| Crystal | Symmetry | Method | Energy above the ground-state hull [meV/atom] | Theoretical density [g/cm3] |
|---|---|---|---|---|
| monoclinic Fe2RuBr8 | C2/m | r2SCAN+U+rVV10 | 90 | 4.52 |